Calculated properties

crystal & case & method & remark & energy relative to the polar Pca21 film [meV per formula unit] \\
\hline
calcium-doped ZrO2 in the polar Pca2_1 phase, Ca on 3.12% of cation sites with compensating V_O on 1.56% of O sites & epitaxially strained to the (111) plane of the polar phase at -1% biaxial strain, in its own lowest-energy orientation, single Zr31CaO63 SQS & r²SCAN+rVV10 & not checked against measurements & 0.0 \\
t-Hf0.5Zr0.5O2:Sc (P42/nmc) with 6.25% Sc on the cation sublattice and 1.56% charge-compensating V_O on the O sublattice & epitaxially strained to the (001) plane of the polar phase at -1% biaxial strain, in its own lowest-energy orientation, single Hf15Zr15Sc2O63 SQS & LDA & the same calculation in r2SCAN+rVV10 missed its lab check & 18.1 \\
Si-doped t-HfO2 (P42/nmc, 6.25% Si on cation sites) & epitaxially strained to the (111) plane of the polar phase at +2% biaxial strain, in its own lowest-energy orientation, single Hf30Si2O64 SQS & GGA-PBEsol & the same calculation in r2SCAN+rVV10 missed its lab check; the polar phase is strongly distorted; the tetragonal cell is distorted, and is tetragonal only on average & -21.8 \\
Ce-doped Pbcn HfO2 (6.25 cat.% Ce) & epitaxially strained to the (001) plane of the polar phase at 0% biaxial strain, in its own lowest-energy orientation, single Hf30Ce2O64 SQS & HSE06 on r²SCAN+rVV10 geometries & not checked against measurements & 10.2 \\
antipolar orthorhombic (Pbca) ZrO2 with Ba on 3.12% of the cation sites and compensating vacancies on 1.56% of the O sites & clamped to the polar phase's (001) plane at -3% biaxial strain, in its own lowest orientation, one quasi-random Zr31BaO63 cell & r²SCAN+rVV10 & not checked against measurements & -84.2 \\
polar orthorhombic (Pca21) Hf0.5Zr0.5O2 & clamped to the polar phase's (001) plane at -2% biaxial strain, in its own lowest orientation, one quasi-random Hf16Zr16O64 cell & LDA & not checked against measurements & -24.2 \\
tetragonal (P42/nmc) ZrO2 with Sr on 3.12% of the cation sites and compensating vacancies on 1.56% of the O sites & clamped to the polar phase's (001) plane at 0% biaxial strain, in its own lowest orientation, one quasi-random Zr31SrO63 cell & GGA-PBEsol & the same calculation in r2SCAN+rVV10 missed its lab check; the tetragonal cell has distorted in this method & 22.9 \\
Ti-doped t-ZrO2 (P42/nmc, 6.25% Ti on cation sites) & epitaxially strained to the (111) plane of the polar phase at +2% biaxial strain, in its own lowest-energy orientation, single Zr30Ti2O64 SQS & r²SCAN+rVV10 & this method missed its lab check & 4.8 \\